Q: What does PBE0-D3(BJ)//ωB97X-D3(BJ) give for gaseous RhH(CO)3 (name: tricarbonylhydridorhodium) (remark: not checked against measurements)?
A: The vertical ionization energy is 8.56 eV, the adiabatic ionization energy is 8.42 eV, the vertical electron affinity is 1.02 eV, the adiabatic electron affinity is 1.25 eV and the anion vertical detachment energy is 2.20 eV.

Q: What does optB88-vdW//rev-vdW-DF2 give for the reaction CHCHCHCO* → CCHCHCO* + H* on Rh(111) (remark: the same calculation in rev-vdW-DF2 missed its lab check)?
A: The activation barrier from the adsorbed reactant is 0.34 eV.